First-principles data

r2SCAN gives Cr5Ta3N4 (P4mm) a nearest-neighbour bond length d(Cr–N) of 1.93 angstrom and a nearest-neighbour bond length d(Ta–N) of 2.14 angstrom. r2SCAN predicts that ScWB4 (Immm) has a shortest B–B bond length of 1.74 angstrom, a nearest-neighbour bond length d(Sc–B) of 2.42 angstrom and a nearest-neighbour bond length d(W–B) of 2.43 angstrom. r2SCAN predicts that WRhIr2 (Amm2) has an ε_1 at 633 nm of 19 and an Im(ε) at 633 nm of 34. r2SCAN gives Ag4Al3 (P-1) an Im ε_inter at ħω = 3 eV of 10 and an Im ε_inter at ħω = 5 eV of 3.5. r2SCAN gives Y4CON2 (I4/mmm) a V_zz at the C nucleus of -0.72 ×10²¹ V/m², an EFG asymmetry parameter η at the C site of 0.00, a V_zz at the O nucleus of 0.31 ×10²¹ V/m², an EFG asymmetry parameter η at the O site of 0.00, an O NQCC (absolute value) of 0.194 MHz and a max. NQR freq. (O) of 0.058 MHz. r2SCAN gives La2MnC4 (Ibam) a Mn NQCC (absolute value) of 35.8 MHz and a max. NQR freq. (Mn) of 10.5 MHz. r²SCAN+rVV10 predicts that Ag2BiGeTe4 (I-42m) has a small-sphere absorption in water over the 400–700 nm range of 9.8 μm²/μm³ and a small-sphere absorption in water over the 700–1350 nm range of 5.0 μm²/μm³. r2SCAN predicts that Ca2RhPt3Ga4 (P-4m2) has a rigidity modulus of 30.7 GPa, an elastic modulus of 84.6 GPa, a Poisson's ratio of 0.38, a mass density of 9.39 g cm⁻³, a bulk modulus (K) of 117 GPa and an A_U of 0.32.